DFT results

Li<sub>6</sub>SbBi (R-3m), germanium incorporated on the bismuth sublattice (GeBi), in-plane biaxial strain of -0.5%, (0001) orientation (pseudocubic {111}), 1-in-4 substitution
functional: GGA-PBE
remark: doubtful
computed largest spacing between adjacent energy levels near the Fermi level: 0.261 eV

wurtzite indium nitride (P6<sub>3</sub>mc), oxygen incorporated on the nitrogen sublattice (ON), 1/18 substitution
functional: PBEsol+D3
remark: doubtful: it includes the strain energy of another functional's geometry
energy of substitution: -2.2 eV

Pb<sub>3</sub>GeI<sub>8</sub>, two-dimensional (2D) nanosheet
functional: r2SCAN+D3(BJ)
electron affinity (EA): 3.7 eV

β-AgMgSb, silicon incorporated on the antimony sublattice (SiSb), 1/8 substitution
functional: GGA-PBE
energy of substitution: 1.0 eV